Calculated properties

Crystal & Functional & Remark & Result \\
\hline
Ag (001) on a N-terminated tungsten carbide-type TaN (0001) substrate & r2SCAN+rVV10 & - & work of separation 1.88 J m⁻²; work of adhesion W$_{ad}$ (at most 2γ_metal) 1.88 J m⁻²; Young's contact angle 63 °; equilibrium interface separation d$_{eq}$ 2.00 Å \\
emplectite BiCuS$_{2}$ (100)/α-Bi$_{2}$Ti$_{4}$O$_{11}$ (100) junction & r2SCAN+rVV10 & - & work of separation 0.53 J m⁻²; closest atomic contact across the interface 2.19 Å; dipole-induced potential shift at the interface 0.06 eV \\
F-43m BN(100) on Cmcm CsCuO(100) & r2SCAN+rVV10 & - & work of separation 1.36 J m⁻²; closest atomic contact across the interface 1.45 Å; dipole-induced potential shift at the interface 3.09 eV \\
CoAl (110) on a diamond-type C (111) substrate & r2SCAN+rVV10 & this method failed its lab check & work of separation 1.79 J m⁻²; work of adhesion W$_{ad}$ (at most 2γ_metal) 1.79 J m⁻²; Young's contact angle 109 ° \\